crystal  space group  case  method  remark  result
trigonal ScZrTaO6  P-31c  -  HLE17  doubtful  electron effective mass m* 1.67 m_0
monoclinic Cd4HgTe2Se3  Cm  -  SevenNet-l3i5 (machine-learned potential)  -  bulk modulus B 38 GPa
YPd2Al  P63/mmc  -  PBEsol  -  mean atomic volume 18 Å³/atom
monoclinic Sr2IrCd2  C2/m  -  r2SCAN+D3(BJ)-ATM+SOC  -  calculated bandgap 0.0 eV
trigonal Nb3Si5C8  P3m1  -  PET-OMat-S (machine-learned potential)  -  mean atomic volume 12 Å³/atom
Ta4Re  I4/m  -  v2-sregTM  -  DOS within ~0.2 eV of E_F 0.801 states/eV per atom
orthorhombic RuIrNi2Al4  Pmm2  +2.25% biaxial strain in the (001) plane  r²SCAN  -  a-axis length 3.049 Å; b-axis length 4.205 Å; unit-cell parameter c 8.082 Å; calculated density 8.310 g/cm3; mean NN distance 2.497 Å; shortest bond length from Ir to its first coordination sphere 2.530 Å
orthorhombic zinc nitride  Fmmm  -1.2% uniaxial strain along [001]  r²SCAN  -  DOS within ~0.2 eV of E_F 0.056 states/eV per atom; E_strain 1.545 meV atom⁻¹; longitudinal stress in uniaxial tension (+) or compression (−) -3.648 GPa
trigonal SrMgLi2Ga2  P-3m1  -  LDA  -  calculated bandgap 0.0 eV
tetragonal Nb3MoRu2  P4/mmm  -1% biaxial strain in the (001) plane  revTPSS  -  DOS within ~0.2 eV of E_F 0.792 states/eV per atom
Mo2GaC MAX phase  P63/mmc  -0.8% uniaxial strain along [0001]  MS0  -  mean atomic volume 13 Å³/atom
orthorhombic VMo5  Cmmm  -  PBEsol  -  DOS within ~0.2 eV of E_F 0.542 states/eV per atom; VRH shear modulus G 117.6 GPa; aggregate Young's modulus Y (VRH) 307.8 GPa; Poisson's ratio (Voigt–Reuss–Hill average) 0.308; polycrystalline P-wave velocity 6.568 km/s; transverse sound velocity v_t of the polycrystalline aggregate 3.457 km/s
orthorhombic Ti2Sn3  Fdd2  -  PBEsol  -  formation energy from the elements -0.2 eV per atom
tetragonal Mg2PdAl  P4/mmm  -3.6% uniaxial strain along [100], other dimensions held  EAM (force field)  -  E_strain 6.664 meV atom⁻¹; longitudinal stress in uniaxial tension (+) or compression (−) -3.422 GPa
C7H9NO2S  P1  -  r2SCAN+D3(BJ)  doubtful: the cell isn't fully relaxed  calculated bandgap 4.3 eV
tetragonal Zr2TiAg3  P4/mmm  -  r²SCAN  -  DOS within ~0.2 eV of E_F 0.882 states/eV per atom; spin polarization near the Fermi level 2.62 %; maximum spin magnetic moment on a single atom 0.988 Bohr magnetons
Sc3NiZn2  P4/mmm  -  PBEsol  -  DOS within ~0.2 eV of E_F 0.751 states/eV per atom
Ca2PbBiO6  R3  -1.5% biaxial strain in the (10-10) plane, other dimensions held  PBEsol  -  DOS within ~0.2 eV of E_F 0.213 states/eV per atom; E_strain 5.903 meV atom⁻¹; mean biaxial stress (tension positive) -4.037 GPa
trigonal Y2Pt3PdSn2  P3m1  -  PBEsol  -  second-order elastic constant C33 199.1 GPa; second-order elastic constant C44 51.77 GPa; Poisson's ratio (Voigt–Reuss–Hill average) 0.325; polycrystalline P-wave velocity 4.264 km/s; transverse sound velocity v_t of the polycrystalline aggregate 2.173 km/s; elastic Debye temperature θ_D 268.4 K
orthorhombic MgZn3O4  Pmc2_1  +1.5% shear strain between [010] and [001]  rigid-ion Morse (force field)  -  E_strain 0.347 meV atom⁻¹; stress in shear 0.631 GPa
rhombohedral BaAl2ZrO6  R32  on the lattice of BaAl2TiO6  r²SCAN  -  harmonic mean of the directional hole effective masses 0.988 m_0
orthorhombic La2Ni4RhB4  Fmmm  -  PBEsol  -  calculated density 7.939 g/cm3; mean NN distance 2.189 Å; a-axis length 5.120 Å; b-axis length 10.04 Å; unit-cell parameter c 10.72 Å; ⟨d_NN⟩ (Ni site, 4-fold coordination) 2.029 Å
trigonal TeAsBr  P3m1  -  PBEsol+D3(BJ)  -  calculated bandgap 0.8 eV
tetragonal Zr4TiMg5  P4/mmm  +1% biaxial strain in the (001) plane  HSE12  -  calculated bandgap 0.0 eV
rhombohedral CdAl4P4Te  R3m  -  HSE06  -  calculated min. direct gap 1.638 eV
tetragonal TlPbBr3  I4/mcm  -  N12-SX  -  calculated min. direct gap 2.704 eV
tetragonal Ti3NbAl2  P4/mmm  -  r2SCAN-L  -  formation energy from the elements -0.3 eV per atom
La5Ga4  C2/m  on the lattice of La5Si4  r²SCAN  -  calculated bandgap 0.0 eV
tetragonal La2InO2  I4/mmm  -  r2SCAN+SOC  -  mean atomic volume 24 Å³/atom
monoclinic MgCd2Zn2O5  Cm  -  BEEF-vdW  -  electron effective mass m* 0.14 m_0
RuNiGeSi  P21  -  r²SCAN  -  mean atomic volume 13 Å³/atom
rhombohedral SrGeF  R-3m  +2.25% shear strain between [1-100] and [11-20]  MGGAC  -  harmonic mean of the directional hole effective masses 0.996 m_0